Calculated properties

Crystal & Theory & Valence offset (film less substrate) [eV] & Conduction offset (film less substrate) [eV] \\
\hline
Fm-3m LiBr(100) on Pa-3 SrN2O6(100) & r²SCAN+rVV10 with HSE06 band edges & 2.18 & 2.54 \\